Crystal; Symmetry; Case; Theory; Remark; Result
alpha-Al2O3; R-3c; C on O's site next to C on O's site, charge -1, C1 symmetry, local vibrational mode: the 2nd highest of 2; r2SCAN; may lie within the host's longitudinal optical band; "kinetic energy distribution (KED) fraction for one oxygen atom in the vicinity of the defect 0.36; proportion of the vibrational mode's kinetic energy carried by one atom of the defect's carbon pair 0.31; modal KE fraction on the other defect C 0.11; kinetic energy distribution (KED) fraction for one aluminum atom in the vicinity of the defect 0.08; modal KE fraction (Al neighbour, 1.93 Å from defect C) 0.04; vibration angle from the c-axis for one of the two defect C atoms 49 °"
Na-for-Ti substitution in amorphous Ti₄₂Si₈N₅₀; -; averaged over the different sites; PBEsol on r2SCAN geometries; "not checked against measurements; a learned potential made the glass; some hops differ from the host atom's; some hops don't start from their lowest state; sites were chosen for an easy hop of the host's atom"; vacancy binding energy, Eb, with a neighbouring Ti vacancy (positive if attractive) -0.34 eV
quartz (SiO₂); P3₂21; Nᵢ defect, total magnetic moment 1 μB for q = -2 and 0 μB for q = -3, metastable configuration at q = -2; DD-r2SCAN; "one charge is never the lowest (negative U); an unsure charge correction; such values missed their lab check"; "lattice relaxation energy in charge state -2, starting from the relaxed structure of charge state -3 2.05 eV; lattice relaxation energy in charge state -3, starting from the relaxed structure of charge state -2 2.66 eV"
Cu; Fm3̄m; isolated [100] wire in vacuum, 0.92 nm in diameter,, 21 atoms per unit cell; RPBE on rescaled r2SCAN geometries; -; Fermi-level DOS per atom 0.363 states/(eV atom)
the gas-phase reaction AlMe2Cl(NCMe) → AlMe2Cl + MeCN; -; NCMe: acetonitrile; ωB97M-V//PBE0-D3(BJ); this method missed its lab check; "bond dissociation enthalpy at 298 K 80.5 kJ mol⁻¹; ΔG (298 K, 1 bar) 37 kJ mol⁻¹; ΔG (500 K, 1 bar) 7 kJ mol⁻¹; ΔG (700 K, 1 bar) -23 kJ mol⁻¹"
amorphous InGaZnO₄ (a-InGaZnO₄); -; "O atom (bonded to 1 In, 1 Ga and 2 Zn; 3.38 Å from the defect) at interstitial H (charge -1; as H on metal; nearest metals Zn at 1.6 Å, In at 1.9 Å, Zn at 2.6 Å, Ga at 3.0 Å and In at 3.3 Å)"; r2SCAN; "not checked against measurements; a learned potential made the glass; usually not the lowest form at this charge; without the cell's charged background, about 0.2 eV higher per unit of positive charge; with the core hole its sign may differ"; "O 1s XPS binding energy shift (initial-state approximation) referenced to the mean of all O sites in the defect-free film 0.26 eV; initial-state O 1s core-level binding energy shift relative to the same atom in the defect-free structure -0.10 eV"
wurtzite GaN with Be on 25% of the cation sites and Sn on 25% of the cation sites; -; stress-free, one quasi-random Ga24Be12Sn12N48 cell; r2SCAN; not checked against measurements; "unit-cell edge length a 3.184 Å; c 5.145 Å"
slab model of the orthorhombic Pca21 HfO₂ (110) surface (free-standing, 8 cation layers); -; 36 Å² surface cell with 3 O chemisorbed on each side in a peroxide configuration, polar along [001]; one-shot HSE06 on r2SCAN+rVV10 orbitals and geometries; "not checked against measurements; the k-mesh can miss a band edge"; "ionization potential (IP) at the face with the higher vacuum level 8.05 eV; ionisation energy on the lower-vacuum-level side 7.60 eV; higher-vacuum-level-side electron affinity 3.60 eV; electron affinity (EA) on the lower-vacuum-level side 3.15 eV; calculated band-gap energy (counting any surface states) 4.5 eV"
a single Ru adatom on Mo(110) with Bi in a quarter of its top layer; -; -; r2SCAN+rVV10; "the adatom is metastable, as it's lower once it enters or rearranges the surface; the adatom is partly embedded, or the surface buckles under it; the added element's arrangement is assumed"; energy change on exchange with a top-layer atom -1.912 eV
a-Si₃N₄ with an areal density of 4.3 per nm² for NH₂ and 4.3 per nm² for NH; -; reaction N-H* + ZrCp(NMe2)3 → N-Zr(C5H5)(NMe2)2* + HNMe2 (ZrCp(NMe2)3 = (cyclopentadienyl)tris(dimethylamido)zirconium), cell footprint 1.16 nm², gas pressure set to 10 Pa; transition-state theory on optB88-vdW//r2SCAN+rVV10; "r2SCAN+rVV10 missed its lab check on sticking probabilities; its edge-sharing tetrahedra may be unusually reactive; one patch of a glass that a learned potential made; the slab has a lower form"; "activation energy for reaction out of the adsorbed state from the Arrhenius equation at 250 °C 0.47 eV; log10[k(250 °C)/s⁻¹] for the adsorbed precursor state reacting 6.3; log10 of the backward rate constant (s⁻¹) at 250 °C 10.1; log10 of the reaction probability per impingement at T = 250 °C -1.3"
the reaction (Cp)* → cyclo[CCHCHCHCH]* + H* on Si-terminated CoSi2(111) precovered with 2.0 Co(Cp) per nm²; -; 1.49 nm² cell; harmonic transition-state theory on rev-vdW-DF2; this method missed its lab check on clean surfaces' barriers; "decadic logarithm of the forward rate coefficient in s⁻¹ at 200 °C 9.2; decadic logarithm of the forward rate coefficient in s⁻¹ at 300 °C 9.9; decadic logarithm of the forward rate coefficient in s⁻¹ at 400 °C 10.3; base-10 logarithm of the per-site reverse rate constant in s⁻¹ at 300 °C and unit coverages 7.1"
freestanding (100)-oriented tetragonal Hf₀.₅Zr₀.₅O₂ (P42/nmc) thin film with a thickness of 8 cation layers; -; Miller indices referred to a 3.6 × 3.6 × 5.2 Å cell, alternating Hf and Zr planes, 5 H₂O adsorbed per 37 Å² cell on each surface; r2SCAN+rVV10; "not checked against measurements; some molecules are loosely bound and turn easily; sensitive to the arrangement of H; the k-mesh can miss a band edge"; "ionization potential (IP) at the face with the higher vacuum level 6.13 eV; ionisation energy on the lower-vacuum-level side 5.46 eV; higher-vacuum-level-side electron affinity 1.44 eV; electron affinity (EA) on the lower-vacuum-level side 0.77 eV; calculated band-gap energy (counting any surface states) 4.7 eV"
adlayer of Me-amd on Si-terminated IrSi(011) (axes b < a < c); -; 1.57 nm² cell, Me-amd: N,N'-dimethylacetamidinate; rev-vdW-DF2; a forced packing, past saturation; "WF at 4.4 per nm² 2.58 eV; mean Bader charge per adsorbate at 4.4 per nm² -0.74 e; WF at 5.1 per nm² 2.91 eV; mean Bader charge per adsorbate at 5.1 per nm² -0.71 e"
reaction cyclo[C(CH2CH3)CH2CHCHCHCH]* → PhEt* + H* on Ru(10-11); -; PhEt: ethylbenzene; RPBE//rev-vdW-DF2; -; activation barrier relative to the adsorbed reactant 0.23 eV
gas-phase dissociation N2 → N + N; -; parent molecule: nitrogen; r2SCAN-D4//ωB97X-D3(BJ); not checked against measurements; bond cleavage energy at 0 K 9.37 eV
iodine adatom layer on the silicon-terminated NiSi₂(111) surface; -; 1.15 nm² surface supercell; RPBE//rev-vdW-DF2; not checked against measurements; "adsorbate formation energy averaged over the layer, 6.1 nm⁻², with the chemical potential set by I2(g) -0.71 eV; adsorbate formation energy averaged over the layer, 6.9 nm⁻², with the chemical potential set by I2(g) -0.64 eV; adsorbate formation energy averaged over the layer, 7.8 nm⁻², with the chemical potential set by I2(g) -0.59 eV"
4H-SiC; -; Pdᵢ defect, at the lowest point of the migration energy curve; HSE06; "a rival form or path lies close; not checked against measurements"; "minimum principal component of the elastic dipole tensor for q = 0 (positive = expansive) 18.1 eV; median of the three elastic dipole tensor eigenvalues for the defect with charge 0 (positive when the crystal tends to expand) 27.8 eV; largest principal value of the elastic dipole tensor in charge state 0 (positive for lattice expansion) 39.4 eV"
Ga1 Hf2; I4/mcm; structure optimized with r2SCAN; HSE06 + Boltzmann transport with a constant relaxation time; the same calculation in r2SCAN missed its lab check on Hall coefficients for a constant mean free path; "295 K ordinary Hall coeff. (low field, B along a, − for electrons, + for holes) 1.15 ×10⁻¹⁰ m³/C; weak-field ordinary Hall constant at 295 K for a c-axis field (positive if hole-like) 7.24 ×10⁻¹⁰ m³/C; low-field ordinary Hall constant at 295 K, averaged over field directions (positive if hole-like) 3.18 ×10⁻¹⁰ m³/C"
Si; Fd3̄m; Al on an interstitial site at the Shockley partial with a 90° angle between Burgers vector and dislocation line, Burgers vector 1/6⟨112⟩, line along ⟨110⟩, glide plane (111), core structure: glide set, with the double-period reconstruction, one defect per 15.4 Å of line; r2SCAN; -; "shortest bond length of Al at the dislocation core in the +1 charge state 2.64 Å; Löwdin atomic charge of Al at the dislocation core (defect charge state +1) 0.23 e; separation between the most favourable binding site and the centre of the dislocation core in charge state +1 1.8 Å; percentage excess in Voronoi volume, in the pristine core, at its preferred site in charge state +1 3.4 %"
the reaction Ir(acac)(CO)2* → Ir(CO)2* + acac* on Ir(111); -; acac: acetylacetonate; harmonic transition-state theory on rev-vdW-DF2; "this method missed its lab check on barriers; a much lower path may exist; DFT didn't follow the whole path"; "decadic logarithm of the forward rate coefficient in s⁻¹ at 200 °C 0.5; decadic logarithm of the forward rate coefficient in s⁻¹ at 300 °C 2.6; decadic logarithm of the forward rate coefficient in s⁻¹ at 400 °C 4.1; base-10 logarithm of the per-site reverse rate constant in s⁻¹ at 300 °C and unit coverages 5.5; log10 γ at 300 °C, γ = reaction probability per gas-surface collision 0.0"
aqueous-phase reaction between H₂O₂ and SiF(OH)₃ forming HF and Si(OH)₃(OOH); -; pure water as a continuum only, non-dissociated solutes at 1 mol/L; LC-ωPBE-D3(BJ)/SMD//B3LYP-D4; "checked against only a few measurements; the continuum hydrates HF too weakly"; Gibbs free energy change for the reaction at 25 °C 59.2 kJ mol⁻¹
wurtzite GaN; P6₃mc; v_{N}–v_{Ga} pair, M_tot = 1 μ_B at q = +1, M_tot = 0 μ_B at q = 0; DD-r2SCAN; -; "mass-weighted atomic displacement between the relaxed +1 and 0 charge states 1.75 amu^½ Å; maximum ionic displacement between the +1 and 0 charge states 0.11 Å"
the reaction SiH2Cl2* → SiH2Cl* + Cl* on Sc/Si-terminated ScSi(010) (axes c < a < b); -; -; r2SCAN+rVV10//rev-vdW-DF2; "not checked against measurements; the program warned about an electronic state"; energy change of the surface reaction, each species adsorbed on its own -0.84 eV
the gas-phase dissociative ionization e⁻ + Zr(allyl)Cl3 → Zr(allyl)Cl2⁺ + Cl + 2 e⁻; -; -; r2SCAN-D4//ωB97X-D3(BJ); not checked against measurements; thermochemical threshold at 0 K 11.35 eV
gaseous GeF2Br2; -; name: dibromodifluorogermane; ωB97M-V//ωB97X-D3(BJ); -; "Br 4p character of the orbital vacated on vertical ionization 99 %; RMS radius of the orbital vacated by vertical ionization 2.2 Å"
β-phase ZrF₄(1̄11); -; reaction Zr* + F* + Hhfac(g) → Zr(hfac)* + HF(g) at a top Zr atom (originally bonded to 6 F), surface unit cell of 1.80 nm²; RPBE//r2SCAN+rVV10; not checked against measurements; reaction energy of ligand uptake 0.65 eV
amorphous In-Zn oxide (In:Zn = 1:5); -; "In atom (with a share of the trapped electrons; neighbours O at 2.09, 2.19 and 2.22 Å; nearest metal Zn at 2.75 Å; 2.31 Å from the defect) at interstitial H (charge -1; as a hydroxyl; nearest metals In at 2.3 Å, Zn at 2.4 Å, Zn at 2.5 Å, Zn at 2.5 Å and Zn at 2.6 Å)"; HSE06 on r2SCAN geometries; "such values missed their lab check, which had only other elements; a learned potential made the glass; metals trap two of the electrons, and in HSE06 such forms are almost never as stable as charge +1"; "indium-115 quadrupolar coupling C_Q -330 MHz; EFG tensor asymmetry 0.22"
H interstitial in 3:1:2 (In:Ga:Zn) amorphous In-Ga-Zn oxide; -; charge state 0, H bonded to two Zn atoms (1.72 and 1.89 Å), closest O 2.04 Å away from H; r2SCAN; a learned potential made the glass; Bader charge of the hydrogen atom -0.13 e
single Rh adatom at an A-type step on Rh(111) with W in every other edge site; -; -; transition-state theory on RPBE with PBEsol's prefactor; "the same calculation in r2SCAN+rVV10 missed its lab check on barriers; the added element's arrangement is assumed"; "hopping rate per path along the step edge, at its foot, at 25 °C 9.9e-07 s⁻¹; hopping rate per path along the step edge, at its foot, at 100 °C 0.0055 s⁻¹; hopping rate per path along the step edge, at its foot, at 250 °C 100 s⁻¹; hopping rate per path along the step edge, at its foot, at 400 °C 24000 s⁻¹"
Si-N bond breaking by acid hydrolysis (H₃O⁺ in water, Si3N4 cluster model Si(NH₂)₃-NHSi(OH)₃); -; 3 additional explicit H₂O, etchant at 1 mol L⁻¹, associative reaction path; LC-ωPBE-D3(BJ)/SMD//B3LYP-D4; "this method missed its lab check; the change with temperature is unreliable; probably overstates the barrier, as another protonated group would leave first; ωB97M-V's Si-N barriers are far below those from measured etch rates"; "log₁₀(k_TST/s⁻¹) per bond (80 °C, [etchant] = 1 M) 3.4; log₁₀(k_TST/s⁻¹) per bond (160 °C, [etchant] = 1 M) 5.0"
a 6-atom Pt cluster on bare θ-TaN(0001), ending in Ta; -; unreacted with the surface; PBEsol; "the same calculation in r2SCAN+rVV10 missed its lab check; a larger cell may hold a lower, longer shape"; energy of the heaped or upright form less the flat-lying form 2.47 eV
zinc-blende Si₀.₅Ge₀.₅; F4̄3m; Cu_{Si} defect, alloy with ordered site occupancies, energetically preferred defect structure taken separately for each charge; HSE06; "the spin is unsure; not checked against measurements"; "E_f(strained) − E_f(unstrained) for q = -1 at EF = E_VBM, hydrostatic ΔV/V0 = -1.5% -16 meV; E_f(strained) − E_f(unstrained) for q = -1 at EF = E_VBM, hydrostatic ΔV/V0 = +1.5% 12 meV; ΔEf at -2% biaxial strain in the (001) plane, lowest-energy defect orientation, q = -1, EF = E_VBM -299 meV; ΔEf at +2% biaxial strain in the (001) plane, lowest-energy defect orientation, q = -1, EF = E_VBM -424 meV; change in defect formation energy at -1% strain under uniaxial stress along [110] for charge state -1, most favorable orientation, Fermi level at the VBM -136 meV; change in defect formation energy at +1% strain under uniaxial stress along [110] for charge state -1, most favorable orientation, Fermi level at the VBM -102 meV"